Simulation summary

LDA+U run on NiCeB4 in I4/mmm finished: D(E) averaged from about 0.4 eV below to about 0.4 eV above EF = 0.930 states/eV per atom
rVV10 run on MoTiW2Te8 in P-6m2, neutral oxygen at an interstitial site (O_i), 36-atom cell finished: D(E) averaged from about 0.4 eV below to about 0.4 eV above EF = 0.331 states/eV per atom
r2SCAN meta-GGA run on Sr6Zn5Al in Cmmm, Ba substituting for Sr (8-fold site), 8.33% Ba finished: D(E) averaged from about 0.4 eV below to about 0.4 eV above EF = 0.672 states/eV per atom
r2SCAN meta-GGA run on Sc2Co3RhSn2 in Fmmm finished: D(E) averaged from about 0.4 eV below to about 0.4 eV above EF = 0.300 states/eV per atom, spin polarisation in the vicinity of the Fermi level = 37.06 %, Voigt–Reuss–Hill shear modulus = 73.71 GPa, Young's modulus (Voigt–Reuss–Hill average) = 187.8 GPa, largest local spin magnetic moment μ_spin = 1.127 μ_B, mixing energy relative to ScCo2Sn and ScRh2Sn in the P4/mmm structure = 1.401 meV per atom